DFT results

1. body-centered cubic elemental barium: r2SCAN meta-GGA Voigt-Reuss-Hill Poisson ratio ν_VRH 0.209 [experiment: Poisson's ratio = 0.28 (bcc)]